Simulation summary

[HSE06-D3(BJ)//r²SCAN+rVV10] amorphous SiO2 with 4.1×10¹⁴ OH/cm², reaction O-H* + RuO4 → O-RuO3(OH)* at a full inhibitor layer of butanoic acid (bound by nPrCOOH + OH* → C4H7O2* + H2O; 3.4 per nm²), in-plane cell area 1.45 nm² (remark: not checked against measurements; an unconfirmed saddle; one patch of a glass that a learned potential made; the slab has a lower form): transition-state energy relative to the separated reactants = 1.70 eV, activation energy E_a referenced to the adsorbed state = 2.24 eV, shift of the transition-state energy by the inhibitor, inhibited less uninhibited surface, each at its best site = 0.89 eV
[r²SCAN+rVV10] bare C54-TiSi2(001), reaction [C2H3O2]* + Hf(NMe2)4 → NMe2* + [C2H3O2]Hf(NMe2)3* (Hf(NMe2)4 = tetrakis(dimethylamido)hafnium) at a full inhibitor layer of acetic acid (bound by AcOH → C2H3O2* + H*; 3.2 per nm²), 1.57 nm² cell (remark: not checked against measurements; from a constrained structure, not a true saddle; the slab has a lower form): transition-state energy relative to the separated reactants = -0.37 eV, activation energy E_a referenced to the adsorbed state = 0.65 eV
[optB88-vdW//r²SCAN+rVV10] bare TiN(100), reaction Ru(C6H6)(chd) → Ru(chd)* + C6H6* (Ru(C6H6)(chd) = (benzene)(1,3-cyclohexadiene)ruthenium) at a full inhibitor layer of bis(dimethylamino)dimethylsilane (bound by SiMe2(NMe2)2 → SiC4H12N* + C2H6N*; 1.1 per nm²), 1.78 nm² cell (remark: not checked against measurements; an unconfirmed saddle): transition-state energy relative to the separated reactants = 0.84 eV, shift of the transition-state energy by the inhibitor, inhibited less uninhibited surface, each at its best site = 1.82 eV
[r²SCAN+rVV10] amorphous Si3N4 with 4.3 NH2 and 4.3 NH per nm², reaction N-H* + HfI4 → N-HfI3* + HI at a full inhibitor layer of acetylacetone (enol) (bound by Hacac + NH2* → C5H7O2* + NH3; 3.4 per nm²), less one molecule per cell,, 1.16 nm² cell (remark: not checked against measurements; from a constrained structure, not a true saddle; its edge-sharing tetrahedra may be unusually reactive; one patch of a glass that a learned potential made; the slab has a lower form): transition-state energy relative to the separated reactants = 1.35 eV, activation energy E_a referenced to the adsorbed state = 3.02 eV, shift of the transition-state energy by the inhibitor, inhibited less uninhibited surface, each at its best site = 2.70 eV
[HSE06-D3(BJ)//r²SCAN+rVV10] amorphous Al2O3 with 7.2×10¹⁴ OH/cm², reaction O-H* + MoO2Cl2 → O-MoO2Cl* + HCl at a full inhibitor layer of CF3C2H4SH (bound by CF3C2H4SH + OH* → C3H4SF3* + H2O; 2.7 per nm²), in-plane cell area 1.11 nm² (remark: not checked against measurements; an unconfirmed saddle; one patch of a glass that a learned potential made; the slab has a lower form): transition-state energy relative to the separated reactants = -0.02 eV, activation energy E_a referenced to the adsorbed state = 1.47 eV
[ωB97M-V//r²SCAN+rVV10] amorphous Ta2O5 with 4.7×10¹⁴ OH/cm², reaction O-H* + MoO2Cl2 → O-MoOCl2(OH)*, in-plane cell area 1.27 nm² (remark: r2SCAN+rVV10 missed its lab check on barriers; a lower path may exist; a proton moves first, over the path's highest saddle; one patch of a glass that a learned potential made; other bonds change too; the slab has a lower form): transition-state energy (relative to the separated reactants, after a proton's move) = -1.36 eV
[PBE0-D3(BJ) on r²SCAN+rVV10 geometries] borosilicate glass with four B to 15 Si (modelled as Si30B8O72), reaction B-O + NH3 → B-NH2 + H-O of one molecule with one B-O bond, at one 1.37 Å bond picked for a low product, with the attacked B bonded to 3 O, and the leaving O to 2 B at an angle of 130° to the bond (remark: barely checked against measurements; the glass is a bond-switching model; probably about 0.2 eV too low, to judge by coupled cluster on molecules): energy of the activated complex relative to the free gas and the bare glass = 0.37 eV, activation energy relative to the molecule's lowest-energy state next to the bond = 1.42 eV
[r²SCAN+rVV10] amorphous HfO2 with 6.7×10¹⁴ OH/cm², reaction Ru(tmm)(CO)3 → Ru(tmm)(CO)2* + CO (Ru(tmm)(CO)3 = tricarbonyl(trimethylenemethane)ruthenium) at a full inhibitor layer of bis(dimethylamino)dimethylsilane (bound by SiMe2(NMe2)2 + H* → SiC4H12N* + C2H7N; 1.7 per nm²), in-plane cell area 1.19 nm² (remark: not checked against measurements; one patch of a glass that a learned potential made): transition-state energy relative to the separated reactants = 1.48 eV, activation energy E_a referenced to the adsorbed state = 2.02 eV, shift of the transition-state energy by the inhibitor, inhibited less uninhibited surface, each at its best site = 0.77 eV, ΔE_r for forming the adsorbed products from the non-interacting reactants = 1.36 eV, overall energy change of reaction from isolated reactants to isolated products = 1.53 eV
[r²SCAN+rVV10] clean (0001) surface of ruthenium, reaction Ru(tmm)(CO)3 → C7H5O3Ru* + H* (by C-H scission; Ru(tmm)(CO)3 = tricarbonyl(trimethylenemethane)ruthenium) at a full inhibitor layer of HCOOH (bound by HCOOH → CHO2* + ½ H2; 7.6 per nm²), less one molecule per cell,, in-plane cell area 1.57 nm² (remark: not checked against measurements; an unconfirmed saddle; the inhibitors move aside, over an unknown barrier): transition-state energy relative to the separated reactants = 0.97 eV, activation energy E_a referenced to the adsorbed state = 1.80 eV, shift of the transition-state energy by the inhibitor, inhibited less uninhibited surface, each at its best site = 4.60 eV
[PBE0-D3(BJ) on r²SCAN+rVV10 geometries] BPSG (Si28B6P4O75 model, Si:B:P = 14:3:2), reaction Si-O + HF → Si-F + H-O of one molecule with one Si-O bond, a single typical 1.61 Å bond between the attacked Si (bound to 4 O) and the leaving O (bound to 2 Si, bond angle 137°) (remark: barely checked against measurements; the glass is a bond-switching model; probably about 0.2 eV too low, to judge by coupled cluster on molecules; the highest of 2 saddles): energy of the activated complex relative to the free gas and the bare glass = 0.98 eV, activation energy relative to the molecule's lowest-energy state next to the bond = 1.16 eV
[optB88-vdW//r²SCAN+rVV10] clean (111) surface of copper, reaction Ru(tmm)(CO)3 → Ru(tmm)(CO)2* + CO* (Ru(tmm)(CO)3 = tricarbonyl(trimethylenemethane)ruthenium) at a full inhibitor layer of acetylacetone (enol) (bound by Hacac → C5H7O2* + ½ H2; 2.7 per nm²), less one molecule per cell,, in-plane cell area 1.48 nm² (remark: not checked against measurements; an unconfirmed saddle; the inhibitors move aside, over an unknown barrier): transition-state energy relative to the separated reactants = -0.05 eV, activation energy E_a referenced to the adsorbed state = 0.53 eV, shift of the transition-state energy by the inhibitor, inhibited less uninhibited surface, each at its best site = -0.01 eV
[HSE06-D3(BJ)//r²SCAN+rVV10 with a ωB97M-V cluster correction] otherwise hydrogen-covered silicon (001)-(2×1) surface with SB steps in the rebonded configuration, reaction SiHCl3(g) → SiCl3* + H* (dissociative adsorption) at the two atoms of the upper terrace's last dimer (bare Si and bare Si), in-plane supercell area 4.73 nm² (remark: r2SCAN+rVV10 missed its lab check on barriers): transition-state energy relative to the separated reactants = 0.00 eV, reverse reaction barrier = 2.59 eV
[r²SCAN+rVV10] a-MoO3 with 4.1 OH/nm² (Mo native oxide model), reaction Ru(EtCp)2 → C14H17Ru* + H* (by C-H scission; Ru(EtCp)2 = bis(ethylcyclopentadienyl)ruthenium), in-plane cell area 1.46 nm² (remark: this method missed its lab check on barriers; a lower path may exist; one patch of a glass that a learned potential made): transition-state energy relative to the separated reactants = 0.06 eV
[rev-vdW-DF2 on r²SCAN+rVV10 geometries] hydrogenated a-SiCN containing 21 atom % H (Si46N32C26H28 supercell), reaction Si-C + HF → Si-F + H-C of one molecule with one Si-C bond, single site chosen for low TS energy, bond length: 1.96 Å, attacked Si coordination: 1 N + 3 C, leaving C coordination: 4 Si, angles to the bond at that C: 85°, 110°, 132° (remark: barely checked against measurements; the glass is a bond-switching model; this glass's gap and easiest reactions may be those of defects; probably about 0.2 eV too low, to judge by coupled cluster on molecules): energy of the activated complex relative to the free gas and the bare glass = 0.25 eV, activation energy relative to the molecule's lowest-energy state next to the bond = 0.97 eV
[r²SCAN on r²SCAN+rVV10 geometries] amorphous organosilicate dielectric (SiCOH) averaging 0.33 methyl groups per silicon atom (simulated as Si30C10O55H30), reaction Si-CH3 + HF → Si-F + CH4 of one molecule with one Si-CH3 bond, attack on Si bonded to 3 O and 1 C, cleaving one 1.83 Å bond to C that carries 3 H and 1 Si, at 110°, 111° and 112° to that bond, site chosen for low product energy (remark: barely checked against measurements; the glass is a bond-switching model; probably about 0.2 eV too low, to judge by coupled cluster on molecules): energy of the activated complex relative to the free gas and the bare glass = 1.37 eV, activation energy relative to the molecule's lowest-energy state next to the bond = 1.36 eV
[PBE0-D3(BJ) on r²SCAN+rVV10 geometries] Si2N2O (amorphous), reaction Si-O + H2O → Si-OH + H-O of one molecule with one Si-O bond, attack at the Si of one SiO1N3 unit, 1.64 Å bond taken as typical, leaving O shared by 2 Si with a bridging angle of 128° (remark: barely checked against measurements; a learned potential made the glass; probably about 0.2 eV too low, to judge by coupled cluster on molecules; the attacked bond doesn't fully break): energy of the activated complex relative to the free gas and the bare glass = 2.43 eV, activation energy relative to the molecule's lowest-energy state next to the bond = 2.54 eV
[PBE0-D3(BJ) on r²SCAN+rVV10 geometries] amorphous AlN, reaction Al-N + NH3 → Al-NH2 + H-N of one molecule with one Al-N bond, lowest found in a search over such bonds (remark: barely checked against measurements; a learned potential made the glass; probably about 0.2 eV too low, to judge by coupled cluster on molecules; the search is unsure in glasses with a metal; the molecule may have easier ways to react; the attacked bond doesn't fully break): energy of the activated complex relative to the free gas and the bare glass = -0.19 eV
[r²SCAN+rVV10] bare W(110), reaction MoCl5 → MoCl5* (between the inhibitors) at a full inhibitor layer of C6H6 (bound by C6H6 → C6H5* + ½ H2; 2.7 per nm²), 1.48 nm² cell (remark: not checked against measurements; the inhibitors move aside, over an unknown barrier; the top may be a constrained point on the way into the layer): transition-state energy relative to the separated reactants = -0.87 eV
[rev-vdW-DF2//r²SCAN+rVV10] Cu2O(100) with 5.6 bridging OH per nm² (a model of copper's native oxide), reaction Ru(EtCp)2 → C14H17Ru* + H* (by C-H scission, and then H2O leaves to the gas; Ru(EtCp)2 = bis(ethylcyclopentadienyl)ruthenium) at a full inhibitor layer of bis(dimethylamino)dimethylsilane (bound by SiMe2(NMe2)2 + H* → SiC4H12N* + C2H7N; 1.4 per nm²), less one molecule per cell,, 1.43 nm² cell (remark: not checked against measurements): transition-state energy relative to the separated reactants = 0.55 eV, activation energy E_a referenced to the adsorbed state = 1.60 eV, shift of the transition-state energy by the inhibitor, inhibited less uninhibited surface, each at its best site = -0.15 eV, ΔE_r for forming the adsorbed products from the non-interacting reactants = 0.20 eV, overall energy change of reaction from isolated reactants to isolated products = -0.16 eV
[r²SCAN+rVV10] TiO2 (amorphous), reaction Ti-O + HF → Ti-F + H-O of one molecule with one Ti-O bond, attack on Ti bonded to 5 O, cleaving one 1.79 Å bond to O that bridges 2 Ti at 138°, site chosen for low product energy (remark: barely checked against measurements; a learned potential made the glass; other bonds change too; probably about 0.2 eV too low, to judge by coupled cluster on molecules; the search is unsure in glasses with a metal; the attacked bond doesn't fully break): energy of the activated complex relative to the free gas and the bare glass = 0.25 eV, activation energy relative to the molecule's lowest-energy state next to the bond = 0.62 eV
[r²SCAN+rVV10] amorphous SiOₓ with x = 1.5 (modelled as Si44O66), reaction Si-O + H2O → Si-OH + H-O of one molecule with one Si-O bond, at one 1.63 Å bond picked as typical, with the attacked Si bonded to 4 O, and the leaving O to 2 Si at an angle of 156° to the bond (remark: barely checked against measurements; the glass is a bond-switching model; probably about 0.2 eV too low, to judge by coupled cluster on molecules): energy of the activated complex relative to the free gas and the bare glass = 1.30 eV, activation energy relative to the molecule's lowest-energy state next to the bond = 1.77 eV
[r²SCAN on r²SCAN+rVV10 geometries] fluorosilicate glass (SiOF) with 7% F (modelled as Si36F8O68), reaction Si-O + NH3 → Si-NH2 + H-O of one molecule with one Si-O bond, at one 1.62 Å bond picked as typical, with the attacked Si bonded to 4 O, and the leaving O to 2 Si at an angle of 141° to the bond (remark: barely checked against measurements; the glass is a bond-switching model; probably about 0.2 eV too low, to judge by coupled cluster on molecules): energy of the activated complex relative to the free gas and the bare glass = 1.70 eV, activation energy relative to the molecule's lowest-energy state next to the bond = 1.94 eV